Simulation summary

1. Co4FeNb (F-43m), neutral Fe-on-Nb antisite defect (Fe_Nb), 24-atom cell, μi = μi(pure element): r²SCAN defect formation enthalpy ΔHf 0.71 eV
2. MoWNb2 (F-43m), (110) slab, t_film = 6.8 Å: PBEsol WF 4.69 eV
3. Au9AgIn2 (P4/mmm), neutral Ag interstitial, 24-atom cell: r²SCAN (remark: doubtful) D(E) averaged from about 0.4 eV below to about 0.4 eV above EF 0.287 states/eV per atom
4. Mn2SrF6 (C2/m), (010) slab, t_film = 8.1 Å: r²SCAN+rVV10 (remark: not the ground state) net magnetization 1.11 μB per atom
5. Co6WTa (Pmm2): PBEsol D(E) averaged from about 0.4 eV below to about 0.4 eV above EF 1.104 states/eV per atom, spin polarization near the Fermi level -10.93 %, largest atomic spin magnetic moment 0.623 μB
6. AuRhNb6 (Pm-3), neutral Nb-on-Rh antisite defect (Nb_Rh), 32-atom cell, μi = μi(pure element): HSE06 (remark: doubtful: it includes the strain energy of another functional's geometry) defect formation enthalpy ΔHf 0.96 eV
7. AuRbS2 (Cmcm), (100) slab, t_film = 14.2 Å: r²SCAN ionization potential (IP) 4.45 eV
8. SnRu5Hf4 (P4/mmm): LDA (remark: doubtful: it includes the strain energy of another functional's geometry) enthalpy of formation -0.66 eV/atom
9. In2Ni2Ca (I4/mmm), (100) slab, t_film = 6.5 Å: HSE06 WF 3.98 eV
10. Sc16SeS (P-62m): BEEF-vdW (remark: doubtful: it includes the strain energy of another functional's geometry) mixing energy relative to Sc8Se and Sc8S in the P-62m structure 1.964 meV/atom
11. Ir4Ti4Si3Ge (Pm): r²SCAN density 10.55 g/cm3, average nearest-neighbor distance ⟨dNN⟩ 2.484 Å, lattice parameter a 6.270 Å, b-axis lattice constant 3.870 Å, c lattice constant 7.248 Å, conventional-cell β 90.19 degrees
12. Ni8MoV (P4/m): LDA calculated Eg 0.00 eV
13. CrTl2NaCl6 (P-3m1), (11-20) slab, t_film = 13.8 Å: AM05 electron affinity χ 4.39 eV
14. GeAl2O4 (Ama2), neutral O vacancy (site 3 of 3), 42-atom cell: HSE06 mean outward displacement of first-shell atoms from the defect site -0.135 Å, maximum host-atom displacement 0.149 Å
15. Zn2Ir3 (R-3m), Hg incorporated on the Zn sublattice (Hg_Zn), substitution level 1/14: LDA D(E) averaged from about 0.4 eV below to about 0.4 eV above EF 0.727 states/eV per atom
16. ZrCu3NaTeSeS2 (Cm): HSE06 enthalpy of formation -0.87 eV/atom
17. CuTaGe2 (P4/nmm), neutral Cu-on-Ta antisite defect (Cu_Ta), 32-atom cell, μi = μi(pure element): PBEsol defect formation enthalpy ΔHf 2.11 eV
18. In2TeSe (P-3m1), free-standing 2D crystal, 1L nanosheet: rev-vdW-DF2 (remark: doubtful) ionization potential (IP) 5.51 eV
19. Al2GaAs2Sb (Imm2), neutral Al-on-Sb antisite defect (Al_Sb), 30-atom cell, μi = μi(pure element): HSE06 (remark: doubtful: it includes the strain energy of another functional's geometry) defect formation enthalpy ΔHf 2.73 eV
20. D0c AlPt3, Ni incorporated on the Al sublattice (Ni_Al), x_Ni = 25%: PBEsol+DMFT maximum PM-phase persistent d-shell moment 0.617 μB, highest instantaneous on-site magnetic moment of the d electrons 1.091 μB
21. BiAgSTe (P4/nmm), (100) slab, t_film = 9.4 Å: LDA ionization potential (IP) 5.47 eV
22. Mg2RhNiSb2 (Ibam), (010) surface, 6.2 Å film: HSE06 D(E) averaged from about 0.2 eV below to about 0.2 eV above EF 0.558 states/eV per atom
23. YMg6Ca2 (P6/mmm), neutral Mg monovacancy (V_Mg), 27 atoms/cell: r²SCAN D(E) averaged from about 0.4 eV below to about 0.4 eV above EF 0.792 states/eV per atom
24. CuPt2Ni3Co4 (Cm): PET-OMat-S (machine-learned potential) bulk elastic modulus 195 GPa
25. Pd3NbZr4 (P4/mmm), (110) slab, t_film = 4.8 Å: r²SCAN WF 3.83 eV
26. ZrAgIn2 (P4/mmm), Ta substituting for Zr, 1 in 8: r²SCAN (remark: doubtful) substitution energy 1.96 eV
27. In2Mg (Cm), (010) slab, t_film = 5.0 Å: HSE06 WF 3.90 eV
28. Ru5Ge (P2/m): r²SCAN volume 13.8 Å³ per atom
29. AlIn2PSbAs (Pm): PET-OMAD-S (machine-learned potential) longitudinal sound velocity vl (polycrystalline) 4.273 km s⁻¹, speed of sound (shear waves, polycrystal) 2.279 km s⁻¹, Debye temperature from elastic constants 251.6 K
30. Ba3As2Sb (P-62m): PBEsol volume 37.4 Å³ per atom
31. GaAl5S6 (Cm): r²SCAN+D3(BJ) enthalpy of formation -0.98 eV/atom
32. InLa4Te3 (I4/mmm), (100) slab, t_film = 12.8 Å: r²SCAN surface energy σ 0.52 J/m²